formula & space group & system & method & remark & result \\
\hline
Q³ α-cristobalite SiO$_2$(101) surface (4.9 SiOH nm⁻²) & - & band of the bend of OH bonded to Si (mixed with the Si-O stretch of OH bonded to Si; motion of the slab's own bonds; the 3rd highest in wavenumber of 3 such; 2 modes per cell) at the reacting site before the step Hf-O-H* + TiCl4 → Hf-O-TiCl3* + HCl (earlier: HfCl4 binds at O-H and loses Cl as HCl, then H2O replaces the grafted group's Cl with OH, releasing HCl (three times)), 1.6 nm² cell & DFT-PBEsol & such values missed their lab check in r2SCAN+rVV10 & intensity-weighted mean harmonic frequency 879 cm^-1 \\
(NH$_2$ + H)/AlN(10$\bar{1}$0) at a coverage of one NH$_2$ on each surface Al and one H on each surface N & - & reaction N-H* + Ti(NMe2)4 → N-Ti(NMe2)3* + HNMe2 (first ligand exchange), 0.93 nm² cell & HSE06-D3(BJ)//r2SCAN+rVV10 & - & calculated E$_{gap}$ (thin slab, incl. surface states, before reaction) 4.89 eV; pre-reaction HOMO level of the slab relative to E$_{vac}$ -5.95 eV; E$_{LUMO}$ of the slab vs. vacuum (before the step) -1.06 eV \\
Ru(10$\bar{1}$0) surface carrying 1.1 adsorbed chlorine atoms per nm², with no termination before adsorption & - & reaction 1/2 Cl2(g) → Cl(surface), 0.92 nm² cell & rev-vdW-DF2//r2SCAN+rVV10 & r2SCAN+rVV10 missed its lab check; its electronic state is in doubt; r2SCAN+rVV10's magnetism here may be an artefact & cumulative average reaction energy up to this coverage, starting from zero -2.62 eV \\
TiN & Fm-3m & Ga migration by the vacancy mechanism, on N's site, paired with a vacancy of N & optB86b-vdW on r2SCAN geometries & not checked against measurements; activation energies built on it missed their lab check & activation energy for migration in three dimensions 2.89 eV; energy of the highest solute–vacancy exchange transition state above the lowest-energy solute–vacancy pair 2.31 eV \\
CHCHCHCHCHCO* dissociation into CHCHCHCHCH* and CO* on Rh(100) & - & - & rev-vdW-DF2 & not checked against measurements & reaction energy E$_{rxn}$, non-interacting separate adsorbates -0.43 eV \\
clean Si(100)-p(2×2) surface with asymmetric dimers & - & C atom (bonded to 3 H and Al; one of 2 alike) of intact adsorbed AlMe2(OiPr), coverage 0.85 per nm² & r2SCAN ΔSCF on r2SCAN+rVV10 geometries & not checked against measurements; at best metastable, as a reacted form is lower & initial-state part of the C 1s shift (relative to C bonded to 3 H and Al in gaseous AlMe2(OiPr)) 0.26 eV \\
TiC & Fm$\bar{3}$m & vacancy-mediated Ge diffusion, on C's site, paired with a vacancy of C & DFT-r2SCAN & this method missed its lab check & diffusion activation energy at constant vacancy concentration 2.55 eV \\
2L CdCl$_2$ with parallel AbC BcA stacking & - & sites lettered from the bottom, anions in capitals & r2SCAN+rVV10 & not checked against measurements & E$_{VBM}$(Γ) − E$_{vac}$ (top side) -8.328 eV; projected weight of the highest-energy valence band state on layer 1 from the bottom 50 %; projected weight of the highest-energy valence band state on layer 2 from the bottom 50 %; E$_C$(Γ) − E$_{vac}$,top -3.877 eV; CBM weight on layer 1 from the bottom 50 %; CBM weight on layer 2 from the bottom 50 % \\